Task: estimate the band alignment (HSE06, as a correction to r²SCAN+rVV10) result for the (11-20) facet of rhombohedral Sn2MgCaO6 [R3, no. 146] (against: InP).
Answer: barrier for electrons from InP by HSE06 -0.16 eV, barrier for holes from InP by HSE06 2.78 eV and limiting barrier from InP by HSE06 -0.16 eV

Q: What does band alignment (HSE06, as a correction to r²SCAN+rVV10) give for the (0001) surface of CaSnO3 [R-3] (against: InP)?
A: The barrier for electrons from InP by HSE06 is 3.88 eV, the barrier for holes from InP by HSE06 is -0.45 eV and the limiting barrier from InP by HSE06 is -0.45 eV.